Calculated properties

Q: What does r²SCAN-D4//ωB97X-D3(BJ) give for the gas-phase dissociative electron attachment e⁻ + In(SiCl3)Cl2 → In(SiCl3)Cl⁻ + Cl (remark: not checked against measurements)?
A: The thermochemical threshold energy at 0 K is 0.64 eV.

Q: What does r²SCAN-D4//ωB97X-D3(BJ) give for the gas-phase DEA reaction AsO(OH)2 + e⁻ → As(OH)2 + O⁻ (remark: not checked against measurements)?
A: The thermochemical threshold energy at 0 K is 2.32 eV.

Task: estimate the r²SCAN-D4//ωB97X-D3(BJ) result for the gas-phase DEA reaction RuCl3Br + e⁻ → RuCl3 + Br⁻ (remark: not checked against measurements; a ground state's spin is unsure).
Answer: thermochemical threshold energy at 0 K -1.17 eV

Task: estimate the CCSD(T)//ωB97X-D3(BJ) result for the gas-phase dissociative ionization e⁻ + MgH → Mg⁺ + H + 2 e⁻ (remark: not checked against measurements).
Answer: thermochemical threshold energy at 0 K 8.88 eV

Q: What does ωB97M-V//ωB97X-D3(BJ) give for the gas-phase dissociative electron attachment e⁻ + Zr(NH2) → Zr⁻ + NH2 (remark: not checked against measurements; a ground state's spin is unsure; an atom's spin-orbit lowering may be too small)?
A: The thermochemical threshold energy at 0 K is 3.67 eV.

Task: estimate the r²SCAN-D4//ωB97X-D3(BJ) result for the gas-phase DEA reaction FeCl(CO)2 + e⁻ → Fe(CO)2 + Cl⁻ (remark: not checked against measurements; the double hybrid and the other functionals disagree; a ground state's spin is unsure).
Answer: thermochemical threshold energy at 0 K 0.80 eV

Task: estimate the B2GP-PLYP-D3(BJ)//ωB97X-D3(BJ) result for F-atom loss on electron ionization of gaseous C2F5CH=CH2 (products: CF3CFCHCH2⁺ + F + 2 e⁻) (parent molecule: 3,3,4,4,4-pentafluoro-1-butene) (remark: this method's mean absolute error is over its lab check's limit).
Answer: thermochemical threshold energy at 0 K 12.77 eV

Q: What does r²SCAN-D4//ωB97X-D3(BJ) give for the reaction WHF2(g) + e⁻ → WF2⁺(g) + H⁻(g) + e⁻ (remark: not checked against measurements; a ground state's spin is unsure)?
A: The thermochemical threshold energy at 0 K is 10.38 eV.

Task: estimate the r²SCAN-D4//ωB97X-D3(BJ) result for the gas-phase dissociative ionization e⁻ + CF3CH=CHCF3 → CF3CHCH + CF3⁺ + 2 e⁻ (parent molecule: (E)-1,1,1,4,4,4-hexafluoro-2-butene).
Answer: thermochemical threshold energy at 0 K 13.41 eV

Q: What does r²SCAN-D4//ωB97X-D3(BJ) give for the gas-phase DEA reaction MoF4Cl2 + e⁻ → MoF3Cl2 + F⁻ (remark: not checked against measurements)?
A: The thermochemical threshold energy at 0 K is 0.40 eV.

Q: What does ωB97M-V//ωB97X-D3(BJ) give for the gas-phase dissociative ionization e⁻ + RuCpCl → RuCl⁺ + Cp + 2 e⁻ (remark: not checked against measurements; unsure, as CCSD(T) disagrees)?
A: The thermochemical threshold energy at 0 K is 12.53 eV.

Task: estimate the CCSD(T)//ωB97X-D3(BJ) result for the gas-phase dissociative electron attachment e⁻ + (CH2SiH3)2 → SiH3CH2CH2⁻ (as loosely held pieces) + SiH3 (parent molecule: 1,4-disilabutane) (remark: not checked against measurements).
Answer: thermochemical threshold energy at 0 K 2.88 eV

Task: estimate the B2GP-PLYP-D3(BJ)//ωB97X-D3(BJ) result for electron-induced heterolytic cleavage of gas-phase LuH into the Lu cation and the H anion (remark: not checked against measurements).
Answer: thermochemical threshold energy at 0 K 7.71 eV

Q: What does CCSD(T)//ωB97X-D3(BJ) give for the gas-phase dissociative electron attachment e⁻ + ZrCpH3 → ZrH3⁻ + Cp (remark: not checked against measurements; a ground state's spin is unsure)?
A: The thermochemical threshold energy at 0 K is 4.11 eV.

Q: What does ωB97M-V//ωB97X-D3(BJ) give for the gas-phase dissociative electron attachment e⁻ + TeMe(SH) → TeMe⁻ + SH (remark: not checked against measurements)?
A: The thermochemical threshold energy at 0 K is 0.56 eV.

Task: estimate the CCSD(T)//ωB97X-D3(BJ) result for the gas-phase dissociative ionization e⁻ + GeH2I2 → GeH2I⁺ + I + 2 e⁻ (remark: not checked against measurements).
Answer: thermochemical threshold energy at 0 K 10.33 eV

Task: estimate the r²SCAN-D4//ωB97X-D3(BJ) result for the gas-phase dissociative ionization e⁻ + MgCpBr → MgBr + Cp⁺ + 2 e⁻ (remark: not checked against measurements).
Answer: thermochemical threshold energy at 0 K 11.63 eV

Task: estimate the B2GP-PLYP-D3(BJ)//ωB97X-D3(BJ) result for the gas-phase dissociative ionization e⁻ + GeCl2(OtBu) → GeCl(OtBu) + Cl⁺ + 2 e⁻ (remark: not checked against measurements).
Answer: thermochemical threshold energy at 0 K 14.75 eV

Task: estimate the r²SCAN-D4//ωB97X-D3(BJ) result for F⁻ formation from gas-phase RhF by electron attachment with loss of atomic Rh (remark: not checked against measurements; an electronic state is unsure; a ground state's spin is unsure; an atom's spin-orbit lowering may be too small).
Answer: thermochemical threshold energy at 0 K 0.75 eV

Q: What does r²SCAN-D4//ωB97X-D3(BJ) give for the gas-phase dissociative ionization e⁻ + GeH3(NEtMe) → GeH2(NEtMe)⁺ + H + 2 e⁻ (remark: not checked against measurements)?
A: The thermochemical threshold energy at 0 K is 9.64 eV.

Q: What does B2GP-PLYP-D3(BJ)//ωB97X-D3(BJ) give for the gas-phase dissociative ionization e⁻ + SiHEt2 → SiHEt⁺ + C2H5 + 2 e⁻ (remark: not checked against measurements)?
A: The thermochemical threshold energy at 0 K is 10.55 eV.

Task: estimate the CCSD(T)//ωB97X-D3(BJ) result for the gas-phase dissociative ionization e⁻ + butyrolactone → C4H5O2 (SMILES O=C1[CH]CCO1) + H⁺ + 2 e⁻ (parent molecule: γ-butyrolactone).
Answer: thermochemical threshold energy at 0 K 17.65 eV

Q: What does B2GP-PLYP-D3(BJ)//ωB97X-D3(BJ) give for I-atom loss on electron ionization of gaseous C2H5I (products: C2H5⁺ + I + 2 e⁻) (parent molecule: iodoethane) (remark: this method's mean absolute error is over its lab check's limit)?
A: The thermochemical threshold energy at 0 K is 10.37 eV.

Task: estimate the PBE0-D3(BJ)//ωB97X-D3(BJ) result for the gas-phase dissociative electron attachment e⁻ + WCl5(NHMe2) → WCl4(NHMe2) + Cl⁻ (remark: not checked against measurements).
Answer: thermochemical threshold energy at 0 K -0.78 eV

Q: What does CCSD(T)//ωB97X-D3(BJ) give for the gas-phase ion-pair formation e⁻ + AlMeI2 → AlMeI⁺ + I⁻ + e⁻ (remark: not checked against measurements)?
A: The thermochemical threshold energy at 0 K is 7.27 eV.

Task: estimate the ωB97M-V//ωB97X-D3(BJ) result for the reaction InCl2(NiPr2)(g) + e⁻ → InCl(NiPr2)⁺(g) + Cl⁻(g) + e⁻ (remark: not checked against measurements).
Answer: thermochemical threshold energy at 0 K 6.91 eV

Q: What does r²SCAN-D4//ωB97X-D3(BJ) give for the gas-phase dissociative electron attachment e⁻ + SiH2(nBu) → SiH2 + nBu⁻ (remark: not checked against measurements)?
A: The thermochemical threshold energy at 0 K is 2.93 eV.

Task: estimate the B2GP-PLYP-D3(BJ)//ωB97X-D3(BJ) result for the electron-induced breakup of a free SiF3(OCH2CF3) molecule into structurally rearranged SiF2(OCH2CF3)⁺, a neutral fluorine atom and 2 outgoing electrons (remark: not checked against measurements).
Answer: thermochemical threshold energy at 0 K 13.46 eV

Q: What does PBE0-D3(BJ)//ωB97X-D3(BJ) give for the gas-phase ion-pair formation e⁻ + AsH2(NHMe) → AsH(NHMe)⁺ + H⁻ + e⁻ (remark: not checked against measurements)?
A: The thermochemical threshold energy at 0 K is 9.28 eV.

Task: estimate the CCSD(T)//ωB97X-D3(BJ) result for the gas-phase reaction e + AlBrI → AlI + Br⁺ + 2e (remark: not checked against measurements).
Answer: thermochemical threshold energy at 0 K 14.03 eV

Q: What does r²SCAN-D4//ωB97X-D3(BJ) give for the gas-phase dissociative ionization e⁻ + ZnEt2(PMe3) → ZnEt(PMe3) + C2H5⁺ + 2 e⁻ (remark: not checked against measurements)?
A: The thermochemical threshold energy at 0 K is 10.84 eV.

Q: What does r²SCAN-D4//ωB97X-D3(BJ) give for the gas-phase ion-pair formation e⁻ + MoEtCl → MoEt⁺ (rearranged) + Cl⁻ + e⁻ (remark: not checked against measurements)?
A: The thermochemical threshold energy at 0 K is 7.60 eV.